First-principles data

| Crystal | Space group | Case | Functional | Remark | Result | lab value |
|---|---|---|---|---|---|---|
| Al1 N1 (10$\bar{1}$0) | - | 10.8 Å film | SCAN | - | ionization potential (IP) 5.88 eV | Al1 N1 (P63mc): ionisation energy 9.5 eV (air-exposed epitaxial film, unchanged after sputter and anneal, synchrotron ARUPS) |
| rock-salt RbF (001) | Fm$\bar{3}$m, No. 225 | 14.4 Å film | AM05 | doubtful | computed band gap E$_{g}$ 5.52 eV | bulk RbF (rock salt, Fm-3m): band gap 10.3 eV (mostly low-temperature values) |